Formula & Case & Functional & Energy relative to the unstrained cell [meV/atom] & Uniaxial stress, positive in tension [GPa] \\
\hline
CdI2-type tin diselenide & uniaxial strain ε = +0.5% along [11$\bar{2}$0] & PBE+D3 & 0.181 & 0.430 \\